DFT results

Calculations on SrSnO3 (space group Imma) (-2% biaxial strain in the (100) plane) with HSE06 yield a first-shell O bond distance (max.) of 2.047 angstrom and a strain perpendicular to the (100) plane of 1.407 %.